[r2SCAN] Hf2W3Re [R-3m, rhombohedral]: total magnetic moment per atom = 0.00 μB/atom
[r2SCAN] Zr9Sn2C6Sb2 [P2/m]: total magnetic moment per atom = 0.00 μB/atom
[HSE06] MgZnNF [I4_1md, tetragonal]: total magnetic moment per atom = 0.00 μB/atom
[r2SCAN+rVV10] monoclinic barium bismuthate [C2/m, monoclinic]: total magnetic moment per atom = 0.00 μB/atom
[r2SCAN+rVV10] PtSnSe [Pca2_1, orthorhombic]: total magnetic moment per atom = 0.00 μB/atom
[r2SCAN+U+rVV10] Pb2NiF6 [I4/mmm]: total magnetic moment per atom = 0.00 μB/atom
[vdW-DF-cx] W2Si [P4/nmm, tetragonal]: total magnetic moment per atom = 0.00 μB/atom
[PBEsol] Cs2Ni2Cu4P5 [I4/mmm, tetragonal]: total magnetic moment per atom = 0.00 μB/atom